Computed values

Q: What does SevenNet-0+D3(BJ) (machine-learned potential) give for MgZnSn₂O₆ (R3, no. 146)?
A: The ΔE_f is -1.94 eV/atom.